Task: estimate the HSEsol result for the (11-20) surface of CsGeSbBr6 (P312) (3.6 Å thick).
Answer: calculated minimum direct band gap 2.951 eV

Task: estimate the hybrid DFT (HSE06) result for Na3Ca2TaO6 (Fddd).
Answer: calculated minimum direct band gap 6.013 eV

Task: estimate the hybrid DFT (HSE06) result for the (10-10) surface of Rb2NaP (P6_3/mmc) (13.7 Å thick).
Answer: calculated minimum direct band gap 0.263 eV

Q: What does hybrid DFT (HSE06) give for the (11-20) surface of AlB3N4 (R3m) (6.7 Å thick)?
A: The calculated minimum direct band gap is 3.503 eV.